Simulation summary

[DFT-r2SCAN] orthorhombic GdPd2GaSi2 (Cmmm): ΔH_f = -0.68 eV/atom
[DFT (LDA)] monoclinic Ag4Au4Al (Cm) (remark: doubtful: it includes the strain energy of another functional's geometry): ΔH_f = -0.11 eV/atom
[PET-OMat-S+D3(BJ) (machine-learned potential)] Zn3Tl2Se6 (R3): ΔH_f = -0.41 eV/atom
[optB88-vdW] Rb2CaSn (Cmcm): ΔH_f = -0.23 eV/atom
[DFT-PBEsol] rhombohedral Ni2CuAl4 (R3m): ΔH_f = -0.19 eV/atom
[DFT-PBEsol] orthorhombic SrMgAgAl2 (Imm2): ΔH_f = -0.23 eV/atom
[WC] Ag2Hg6BiSbO12 (R-3) (remark: doubtful: it includes the strain energy of another functional's geometry): ΔH_f = -0.58 eV/atom
[DFT (LDA)] monoclinic Sr4Cu2Al3 (C2/m): ΔH_f = -0.18 eV/atom